Calculated properties

| formula | symmetry | theory | remark | result |
|---|---|---|---|---|
| Zr2CrAl3 | P6_3/mmc | r²SCAN | - | volume 17.7 Å³/atom |
| Sr4HfZr3O12 | P-1 | r2SCAN shifted to the HSE06 gap | - | refractive index at long wavelengths 1.98; electronic permittivity 3.90; refractive index at 589 nm 2.01; birefringence at long wavelengths 0.010; birefringence at 589 nm 0.011; Abbe number 40 |
| Y2Ag6Al | P-3m1 | r²SCAN | - | nearest neighbours (Ag–Al) 2.65 Å; nearest neighbours (Y–Ag) 3.14 Å |
| SrY2Mg | P4mm | r²SCAN | - | states at the Fermi level 0.94 per eV per atom |
| Mn2VGa | Fm-3m | r²SCAN | - | mean Bader basin volume (Mn) 13.5 Å³; mean Bader basin volume (V) 12.2 Å³; mean Bader basin volume (Ga) 16.1 Å³ |
| Na2AgNpO6 | C2/m | r²SCAN | Its Ag is formally divalent, but has no moment here. Opposed spins weren't tried, and may lie lower and have a far wider gap, so this state and its values may be false | hole mass (along b) 1.6 m_e; hole mass (along c) 2.2 m_e; hole mass (normal to the bc plane) 16 m_e |
| Y10RuCd3 | P63/mmc | r²SCAN | - | states at the Fermi level 0.70 per eV per atom |
| La2Ag2GeSi | P-6m2 | r²SCAN | - | states at the Fermi level 0.13 per eV per atom |